DFT results

[PBEsol] NbSiC₂ (P3m1), Sb on the Nb site (site 1 of 2), site fraction 1/8: density of states within about 0.4 eV of the Fermi level = 0.364 states/eV per atom
[PBEsol] ordered Ga₀.₂₅Al₀.₇₅As (P3̄m1): density of states within about 0.4 eV of the Fermi level = 0.304 states/eV per atom
[r2SCAN] PtTe2 (P-3m1), neutral H interstitial, 27-atom cell: density of states within about 0.4 eV of the Fermi level = 0.331 states/eV per atom
[PBE] PtSe₂, sheet (remark: doubtful: the average over energy may be far from the value at the Fermi level itself, and can even change the other way): density of states within about 0.4 eV of the Fermi level = 0.012 states/eV per atom
[r2SCAN] Ni4SiGe3 (Pm), neutral Si vacancy, 32-atom cell: density of states within about 0.4 eV of the Fermi level = 0.307 states/eV per atom
[PBE] In₆As₂Sb₃P (Cm): density of states within about 0.4 eV of the Fermi level = 0.386 states/eV per atom
[PBEsol] Fe₃PtPdNi (Pm): density of states within about 0.4 eV of the Fermi level = 0.740 states/eV per atom, spin polarisation near the Fermi level = -39.49 %, largest spin moment on one atom = 2.861 μB
[PBE] C15 LaRu₂ (Fd3̄m): density of states within about 0.4 eV of the Fermi level = 1.363 states/eV per atom
[r2SCAN] HfZr2CN2 (Immm), neutral N vacancy, 30-atom cell: density of states within about 0.4 eV of the Fermi level = 0.258 states/eV per atom
[PBEsol] ScS (Immm): density of states within about 0.4 eV of the Fermi level = 0.507 states/eV per atom, Drude plasma energy (mean over directions) = 6.782 eV, resistivity times mean free path, ρλ (mean over directions) = 8.531 10⁻¹⁶ Ω m²
[r²SCAN+rVV10] TiS2 (P-3m1), neutral Ti interstitial, 27-atom cell: density of states within about 0.4 eV of the Fermi level = 0.363 states/eV per atom
[optB88-vdW] C54 TiSi₂ (Fddd), Hf on the Ti site, site fraction 1/12: density of states within about 0.4 eV of the Fermi level = 0.353 states/eV per atom
[PBEsol] TiZr2N3 (P-3m1): density of states within about 0.4 eV of the Fermi level = 0.359 states/eV per atom
[PBE] Mn3Fe3Ge2 (Amm2): density of states within about 0.4 eV of the Fermi level = 0.895 states/eV per atom, spin polarisation near the Fermi level = 9.59 %, largest spin moment on one atom = 1.899 μB
[PBE+D3] CuSi₂P₃ (P3m1), As on the P site (next to 4 Si), site fraction 1/12: density of states within about 0.4 eV of the Fermi level = 0.369 states/eV per atom
[r2SCAN] SrAlGe (P6̄m2): density of states within about 0.4 eV of the Fermi level = 0.379 states/eV per atom
[LDA] PbSn₂O₃ (P2₁/m), Bi on the Sn site (site 2 of 2), site fraction 1/8: density of states within about 0.4 eV of the Fermi level = 0.090 states/eV per atom
[PBE] Ba₂TiRuO₆ (P4/mmm): density of states within about 0.4 eV of the Fermi level = 0.357 states/eV per atom, spin polarisation near the Fermi level = 3.28 %, largest spin moment on one atom = 0.366 μB
[LDA] alpha-SnO (P4/nmm): density of states within about 0.4 eV of the Fermi level = 0.049 states/eV per atom
[rVV10] NbWSe₄ (P6̄m2), Cl on the Se site (next to 3 Nb), site fraction 1/16: density of states within about 0.4 eV of the Fermi level = 0.315 states/eV per atom
[LAK] GeSb₂Se₂Te₂ (R3̄m) (remark: doubtful: the average over energy may be far from the value at the Fermi level itself, and can even change the other way): density of states within about 0.4 eV of the Fermi level = 0.269 states/eV per atom
[PBE] Pd₂Cu₃ (P4/mmm), Au on the Cu site (site 2 of 4), doped with 8.33% gold (remark: doubtful): density of states within about 0.4 eV of the Fermi level = 0.439 states/eV per atom
[LDA] Pd8SnPb3Ge4 (Cm): density of states within about 0.4 eV of the Fermi level = 0.303 states/eV per atom, energy of mixing from Pd2SnGe and Pd2PbGe in the Pmn21 structure = 2.611 meV/atom
[PBEsol] ordered Rb₀.₂₅Na₀.₇₅ (Fm3̄m): density of states within about 0.4 eV of the Fermi level = 0.584 states/eV per atom, Drude plasma energy (mean over directions) = 4.071 eV, resistivity times mean free path, ρλ (mean over directions) = 21.80 10⁻¹⁶ Ω m²
[r2SCAN] Sn2GeSi (P3m1), neutral Sn vacancy (next to 1 Ge and 3 Si), 32-atom cell: density of states within about 0.4 eV of the Fermi level = 0.236 states/eV per atom
[LDA] tetragonal ZrAl₃, Hg on the Al site (site 3 of 3), doped with 16.7% mercury: density of states within about 0.4 eV of the Fermi level = 0.332 states/eV per atom
[rev-vdW-DF2] Cu3Au-type PdAu₃: density of states within about 0.4 eV of the Fermi level = 0.373 states/eV per atom, energy of mixing from Pd and Au in the Fm-3m structure = -75.22 meV/atom
[r2SCAN] ordered Zr₀.₇₅Ti₀.₂₅PtSi (Pm) (remark: doubtful: the average over energy may be far from the value at the Fermi level itself, and can even change the other way): density of states within about 0.4 eV of the Fermi level = 0.288 states/eV per atom
[r²SCAN+D3(BJ)] O1-CoO2 (P-3m1), N substituting for O, 1 in 18: density of states within about 0.4 eV of the Fermi level = 0.616 states/eV per atom, spin polarisation near the Fermi level = -75.79 %, net spin moment of the cell = 8 μB, largest spin moment on one atom = 0.745 μB
[PBEsol] Zr₃WMo₂N₆ (R3), Hf on the Zr site (site 2 of 3), doped with 11.1% hafnium: density of states within about 0.4 eV of the Fermi level = 0.262 states/eV per atom
[PBEsol] MgAl₃ (Cmmm), Zn on the Al site (next to 8 Al and 4 Mg), site fraction 1/24: density of states within about 0.4 eV of the Fermi level = 0.361 states/eV per atom
[PBE+D3(BJ)] NbMoSe₄ (Pmma) (remark: doubtful): density of states within about 0.4 eV of the Fermi level = 0.492 states/eV per atom